Simulation summary

Formula & Symmetry & System & Theory & Remark & Result \\
\hline
amorphous HfO2 with 6.7 OH per nm² & - & reaction O-H* + PH3 → O-PH2* + H2, 1.19 nm² cell, gas at 10 Pa & transition-state theory on ωB97M-V//r2SCAN+rVV10 & r2SCAN+rVV10 missed its lab check on sticking probabilities; a lower path may exist; one patch of a glass that a learned potential made; with estimated vibrations & lg(r$_{net}$ / s⁻¹) per site, competing pathways excluded, T = 150 °C -23.4; lg(r$_{net}$ / s⁻¹) per site, competing pathways excluded, T = 250 °C -18.8; lg(r$_{net}$ / s⁻¹) per site, competing pathways excluded, T = 350 °C -15.6; lg(r$_{net}$ / s⁻¹) per site, competing pathways excluded, T = 450 °C -13.3 \\
slab of Al$_{0.25}$Ga$_{0.75}$N with Si$_{3}$N$_{4}$-covered polar faces & - & N atom (bonded to 1 H at 1.01 Å and 2 Si at 1.68 to 1.72 Å; 3.6 Å from the defect's centre; 3.2 Å into the amorphous Si3N4 from the interface at the metal face (0001) of Al0.25Ga0.75N) at an N vacancy (charge +1; 3.4 Å into the amorphous Si3N4 from the interface at the metal face (0001) of Al0.25Ga0.75N) in a stack & PBEsol ΔSCF on HSE06 geometries & atoms' shifts narrowly missed their lab check; one small model of the interface; includes this model's interface dipole & ΔE$_{B}$(N 1s) with respect to the mean E$_{B}$ inside the Al$_{0.25}$Ga$_{0.75}$N without the defect 0.47 eV; initial-state N 1s CLS vs. the mean line of the defect-free Al$_{0.25}$Ga$_{0.75}$N interior -0.55 eV; screening contribution to the N 1s core-level shift, referenced to the average inside the Al$_{0.25}$Ga$_{0.75}$N without the defect 1.02 eV \\
hcp Ru(0001) / ~10 Å melt-quenched TaN / hcp Ru(0001) junction & - & lowest-energy of 3 small samples, layers listed bottom to top, close-packed rows parallel & LAK + Landauer transport & the same calculation in r2SCAN missed its lab check on sharp joins of pure metals; a learned potential made the glass & specific resistance 5.33 fΩ m²; average electron reflection coefficient 90.1 %; Landauer conductance per unit cross-sectional area 0.1689 ×10¹⁵ S/m² \\
Ni2Si & Pnma & off-center F on Ni's site, the 4c Ni site whose nearest neighbor is Si at 2.29 Å & RPBE + defect scattering theory & not checked against measurements & Δρ$_{0}$,avg/c in the dilute limit 24.2 μΩ cm per at.% \\